First-principles data

optB88-vdW predicts that the point defect Va<sub>Br</sub><sup>0</sup> in HgLi<sub>2</sub>Br<sub>4</sub> (P-42m, No. 111) (pure-element reservoirs, 28-atom supercell) (remark: doubtful: it includes the strain energy of another functional's geometry) has a ΔE<sub>f</sub> of 2.63 eV.